Simulation summary

CaCe₂S₂F₄ (I4/mmm)
functional: DFT (r2SCAN)
magnetisation: 0.15 T

ErRuSi (Pnma)
functional: DFT (r2SCAN)
mean Bader charge (Er): 1.54 e
mean Bader charge (Ru): -1.26 e
mean Bader charge (Si): -0.28 e

RbPb2LaBr8 (P2/m)
functional: r²SCAN+SOC
valence spin splitting: 0.00 meV
valence spin splitting coefficient α: 0.00 eV Å
conduction spin splitting: 0.00 meV
conduction spin splitting coefficient α: 0.00 eV Å

HfTiTa2B4 (Pmm2)
functional: DFT (r2SCAN)
remark: metallic, and in good metals electrons carry most of the heat
bulk over shear modulus: 1.26
longitudinal sound speed: 6.68 km/s
transverse sound speed: 4.15 km/s
mean sound speed: 4.58 km/s
Debye temperature: 604 K
minimum lattice thermal conductivity: 1.6 W/(m K)